DFT results

We ran r2SCAN meta-GGA on Zr3Ni2Zn9 (space group #71) and found that its small-sphere absorption in water over the 400–700 nm range is 18 μm²/μm³ and its small-sphere absorption in water over the 700–1350 nm range is 5.2 μm²/μm³.

When Sc2Pd2Au (space group #127) is calculated with r2SCAN meta-GGA, the small-sphere absorption in water over the 400–700 nm range is 19 μm²/μm³ and the small-sphere absorption in water over the 700–1350 nm range is 7.1 μm²/μm³.

When La4Ag3Au (space group #123) is calculated with r2SCAN meta-GGA, the small-sphere absorption in water over the 400–700 nm range is 29 μm²/μm³ and the small-sphere absorption in water over the 700–1350 nm range is 7.7 μm²/μm³.

When MoPd6Pt2 (space group #12) is calculated with r2SCAN meta-GGA, the small-sphere absorption in water over the 400–700 nm range is 8.9 μm²/μm³ and the small-sphere absorption in water over the 700–1350 nm range is 2.2 μm²/μm³.

We ran r2SCAN meta-GGA on Hg4CdF12 (space group I4/mmm) and found that its small-sphere absorption in water over the 400–700 nm range is 9.7 μm²/μm³ and its small-sphere absorption in water over the 700–1350 nm range is 26 μm²/μm³.

When LaAu9In2 (space group R-3m) is calculated with r2SCAN meta-GGA, the small-sphere absorption in water over the 400–700 nm range is 20 μm²/μm³ and the small-sphere absorption in water over the 700–1350 nm range is 4.8 μm²/μm³.

When CoRh4ZnGa2 (space group #123) is calculated with r2SCAN meta-GGA, the small-sphere absorption in water over the 400–700 nm range is 14 μm²/μm³ and the small-sphere absorption in water over the 700–1350 nm range is 4.7 μm²/μm³.

We ran r2SCAN meta-GGA on RhIrZnIn (space group #216) and found that its small-sphere absorption in water over the 400–700 nm range is 18 μm²/μm³ and its small-sphere absorption in water over the 700–1350 nm range is 7.2 μm²/μm³.

We ran r2SCAN+U on GdNiO3 (gadolinium nickelate) (space group #167) and found that its small-sphere absorption in water over the 400–700 nm range is 17 μm²/μm³ and its small-sphere absorption in water over the 700–1350 nm range is 15 μm²/μm³.

When Rh4IrGa5 (space group #123) is calculated with r2SCAN meta-GGA, the small-sphere absorption in water over the 400–700 nm range is 15 μm²/μm³ and the small-sphere absorption in water over the 700–1350 nm range is 7.4 μm²/μm³.

We ran r2SCAN meta-GGA on Sr3Mg4Ga4 (space group #71) and found that its small-sphere absorption in water over the 400–700 nm range is 15 μm²/μm³ and its small-sphere absorption in water over the 700–1350 nm range is 6.9 μm²/μm³.

We ran r2SCAN meta-GGA on SrPt2In2 (space group #139) and found that its small-sphere absorption in water over the 400–700 nm range is 26 μm²/μm³ and its small-sphere absorption in water over the 700–1350 nm range is 6.1 μm²/μm³.

We ran r2SCAN meta-GGA on SrPd4Bi2 (space group #136) and found that its small-sphere absorption in water over the 400–700 nm range is 24 μm²/μm³ and its small-sphere absorption in water over the 700–1350 nm range is 4.8 μm²/μm³.

We ran r2SCAN meta-GGA on Ba2Pt3AgGe4 (space group #115) and found that its small-sphere absorption in water over the 400–700 nm range is 28 μm²/μm³ and its small-sphere absorption in water over the 700–1350 nm range is 6.0 μm²/μm³.

When SrLaAu2 (space group P4/mmm) is calculated with r2SCAN meta-GGA, the small-sphere absorption in water over the 400–700 nm range is 37 μm²/μm³ and the small-sphere absorption in water over the 700–1350 nm range is 7.1 μm²/μm³.

When ZrNiAs (space group #187) is calculated with r2SCAN meta-GGA, the small-sphere absorption in water over the 400–700 nm range is 13 μm²/μm³ and the small-sphere absorption in water over the 700–1350 nm range is 5.3 μm²/μm³.

When PdCu5Au4 (space group #123) is calculated with r2SCAN meta-GGA, the small-sphere absorption in water over the 400–700 nm range is 26 μm²/μm³ and the small-sphere absorption in water over the 700–1350 nm range is 2.9 μm²/μm³.

We ran r2SCAN meta-GGA on Mg2Ni2Al (space group #71) and found that its small-sphere absorption in water over the 400–700 nm range is 19 μm²/μm³ and its small-sphere absorption in water over the 700–1350 nm range is 6.3 μm²/μm³.

We ran r2SCAN meta-GGA on La3Rh2Pd2Ge4 (space group Immm) and found that its small-sphere absorption in water over the 400–700 nm range is 20 μm²/μm³ and its small-sphere absorption in water over the 700–1350 nm range is 6.8 μm²/μm³.

We ran r2SCAN+rVV10 on Ba2PtIn (space group #8) and found that its small-sphere absorption in water over the 400–700 nm range is 35 μm²/μm³ and its small-sphere absorption in water over the 700–1350 nm range is 9.1 μm²/μm³.

When Ca2Ag3Al (space group #194) is calculated with r2SCAN meta-GGA, the small-sphere absorption in water over the 400–700 nm range is 28 μm²/μm³ and the small-sphere absorption in water over the 700–1350 nm range is 4.5 μm²/μm³.

When NbPt6Zn (space group #123) is calculated with r2SCAN meta-GGA, the small-sphere absorption in water over the 400–700 nm range is 7.6 μm²/μm³ and the small-sphere absorption in water over the 700–1350 nm range is 2.9 μm²/μm³.

We ran r2SCAN meta-GGA on PdPtCuGa (space group #47) and found that its small-sphere absorption in water over the 400–700 nm range is 16 μm²/μm³ and its small-sphere absorption in water over the 700–1350 nm range is 3.9 μm²/μm³.

We ran r2SCAN meta-GGA on U2N2S (space group #164) and found that its small-sphere absorption in water over the 400–700 nm range is 11 μm²/μm³ and its small-sphere absorption in water over the 700–1350 nm range is 7.6 μm²/μm³.

When Pd2ZrAl (space group #123) is calculated with r2SCAN meta-GGA, the small-sphere absorption in water over the 400–700 nm range is 25 μm²/μm³ and the small-sphere absorption in water over the 700–1350 nm range is 5.1 μm²/μm³.

When ScCoPtGa (space group #216) is calculated with r2SCAN meta-GGA, the small-sphere absorption in water over the 400–700 nm range is 15 μm²/μm³ and the small-sphere absorption in water over the 700–1350 nm range is 5.3 μm²/μm³.

We ran r2SCAN+rVV10 on Ba2SbAs (space group Cm) and found that its small-sphere absorption in water over the 400–700 nm range is 8.7 μm²/μm³ and its small-sphere absorption in water over the 700–1350 nm range is 3.0 μm²/μm³.

When TiIrSn (space group #62) is calculated with r2SCAN meta-GGA, the small-sphere absorption in water over the 400–700 nm range is 11 μm²/μm³ and the small-sphere absorption in water over the 700–1350 nm range is 3.9 μm²/μm³.

We ran r2SCAN meta-GGA on ScIrIn (space group P-62m) and found that its small-sphere absorption in water over the 400–700 nm range is 12 μm²/μm³ and its small-sphere absorption in water over the 700–1350 nm range is 7.5 μm²/μm³.

We ran r2SCAN meta-GGA on CsCl-type SmCd and found that its small-sphere absorption in water over the 400–700 nm range is 18 μm²/μm³ and its small-sphere absorption in water over the 700–1350 nm range is 6.1 μm²/μm³.

We ran r2SCAN meta-GGA on Ni6SbAs (space group P4/mmm) and found that its small-sphere absorption in water over the 400–700 nm range is 19 μm²/μm³ and its small-sphere absorption in water over the 700–1350 nm range is 3.0 μm²/μm³.

We ran r2SCAN meta-GGA on LaPd2Al3 (space group #63) and found that its small-sphere absorption in water over the 400–700 nm range is 19 μm²/μm³ and its small-sphere absorption in water over the 700–1350 nm range is 5.7 μm²/μm³.